## SnCaSr, (110) slab, about 11 Å thick
N12-SX results
computed direct gap E_g,dir: 0.847 eV